Formula  Space group  System  Theory  Remark  Result
Sr$_2$Rh$_4$Sn$_3$Sb(001)  P$\bar{4}$m2, No. 115  Rh-terminated, with SnSb beneath  DFT-r2SCAN  -  work function 4.42 eV
zinc-blende CdTe  -  Ga-P pair (Ga$_{Cd}$–P$_{Te}$)  DFT-HSE06  shallow levels aren't counted  only stable charge 0 e